Computed values

compound & symmetry & method & mean electron mass [m_e] \\
\hline
orthorhombic ordered MgS₀.₂₅Se₀.₅Te₀.₂₅ & Amm2, #38 & DFT-LDA & 0.20 \\